1. Rb2NaLiSe2 in P-4m2, on the lattice of Cs2NaLiSe2: evGW@r2SCAN calculated VBM–CBM gap 4.28 eV
2. rhombohedral AlAsGa3N3 in R3m, rhombohedral, lattice fixed to that of Ga3AlN3P: HSE06 calculated Eg^dir 0.402 eV
3. monoclinic Cd2Pb2Se3Te in Pm, monoclinic: evGW0@r2SCAN calculated VBM–CBM gap 1.29 eV
4. tetragonal Cl4InK in I4_1/a, tetragonal: r2SCAN+rVV10 atomic volume 28.9 Å³ per atom
5. InAl3Sb4 in Pmm2: PBEsol (remark: without LO-TO splitting) highest Γ-point phonon frequency 324 cm^-1
6. tetragonal Ag2SiSn in P4/mmm, tetragonal, lattice fixed to that of Ag2GaSn: r2SCAN+SOC electronic density of states near the Fermi level (within about 0.2 eV) 0.337 states/eV per atom
7. orthorhombic Ni2Te in Cmcm, orthorhombic: rVV10 atomic volume 18.2 Å³ per atom
8. Hf2MoPt in Fm-3m: r2SCAN elastic constant C44 79.60 GPa, VRH Poisson's ratio 0.297, isotropic aggregate VP 4.540 km s⁻¹, polycrystalline shear wave velocity 2.438 km s⁻¹, Debye temperature from elastic constants 310.9 K
9. trigonal BaCaCd2Zn2 in P-3m1, trigonal: PET-OMat-S (machine-learned potential) (remark: without LO-TO splitting) highest Γ-point phonon frequency 155 cm^-1
10. monoclinic GeIn4O8 in C2/m, monoclinic: r2SCAN lowest Γ-point phonon frequency excluding acoustic modes (imaginary reported as negative) 46.74 cm^-1, relative permittivity εr (electronic contribution, averaged over directions) 4.150, directionally averaged long-wavelength refractive index 2.037
11. cubic PPdZn in F-43m, cubic: HSE06 formation energy -0.30 eV/atom
12. tetragonal Cu2MgZn in P4/mmm, tetragonal: HSE06 (remark: doubtful) average band velocity magnitude at EF 13.40 10⁵ m/s